Computed values

## ZrCr6Ge6 [P6/mmm], neutral vacancy on the Ge sublattice (site 1 of 3), 39-atom cell, chemical potentials of the pure elements
PET-MAD-S 1.6 (machine-learned potential) results
defect formation enthalpy ΔHf: 2.29 eV

## ordered Ga0.5Al0.5Te0.5Se0.5 [P3m1], neutral Te on the Se site (site 1 of 4), 48-atom cell, chemical potentials of the pure elements
WC results
remark: doubtful: it includes the strain energy of another functional's geometry
defect formation enthalpy ΔHf: 0.39 eV

## Ca3InO [Pm-3m], neutral vacancy on the O sublattice, 35-atom cell, chemical potentials of the pure elements
DFT (r2SCAN) results
defect formation enthalpy ΔHf: 6.69 eV

## YInSe2 [R3m], neutral vacancy on the Y sublattice, 28-atom cell, chemical potentials of the pure elements
DFT (LDA) results
remark: doubtful: it includes the strain energy of another functional's geometry
defect formation enthalpy ΔHf: 4.71 eV

## MgHfRh4Zn2 [P4/mmm], neutral Rh on the Mg site, 32-atom cell, chemical potentials of the pure elements
DFT (PBEsol) results
defect formation enthalpy ΔHf: 1.80 eV

## In5Ga2Sn4 [C2/m], neutral vacancy on the In sublattice (9-fold site), 33-atom cell, chemical potentials of the pure elements
r²SCAN+D3(BJ)-ATM results
remark: doubtful
defect formation enthalpy ΔHf: 0.41 eV

## Ba2Pt3ZnSi4 [P-4m2], neutral Si interstitial, 30-atom cell, chemical potentials of the pure elements
r²SCAN+D3(BJ)-ATM results
remark: doubtful
defect formation enthalpy ΔHf: 1.27 eV

## Ti4AgIn3 [I4/mmm], neutral Ag vacancy, 32-atom cell, from the pure elements
DFT (r2SCAN) results
defect formation enthalpy ΔHf: 1.77 eV

## Ba3Zr2TaO9 [P-3m1], neutral vacancy on the O sublattice (next to 2 Zr), 30-atom cell, chemical potentials of the pure elements
DFT (r2SCAN) results
defect formation enthalpy ΔHf: 7.04 eV

## Sr5Cu2O8 [I4/mmm], neutral B in an interstitial position, 45-atom cell, chemical potentials of the pure elements
MS1 results
remark: doubtful: it includes the strain energy of another functional's geometry
defect formation enthalpy ΔHf: -2.84 eV

## Zr2InS4 [P2/m], neutral vacancy on the S sublattice (site 1 of 2), 28-atom cell, chemical potentials of the pure elements
hybrid DFT (HSE06) results
remark: doubtful: it includes the strain energy of another functional's geometry
defect formation enthalpy ΔHf: 3.81 eV

## Ba3Zr2TiO9 [P-3m1], neutral vacancy on the O sublattice (next to 2 Zr), 30-atom cell, chemical potentials of the pure elements
hybrid DFT (HSE06) results
remark: doubtful: it includes the strain energy of another functional's geometry
defect formation enthalpy ΔHf: 6.71 eV

## HfNbPtS6 [P3m1], neutral Li interstitial, 36-atom cell, from the pure elements
DFT (LDA) results
remark: doubtful: it includes the strain energy of another functional's geometry
defect formation enthalpy ΔHf: -2.16 eV

## SnHfGe2O7 [C2], neutral F in an interstitial position, 33-atom cell, chemical potentials of the pure elements
DFT (PBEsol) results
defect formation enthalpy ΔHf: -2.03 eV

## Zr2Ta2WC5 [C2/m], neutral H in an interstitial position, 30-atom cell, chemical potentials of the pure elements
DFT (r2SCAN) results
defect formation enthalpy ΔHf: 1.59 eV

## Cu3AsS4 [P-43m], neutral As on the S site, 32-atom cell, chemical potentials of the pure elements
DFT (r2SCAN) results
defect formation enthalpy ΔHf: 1.07 eV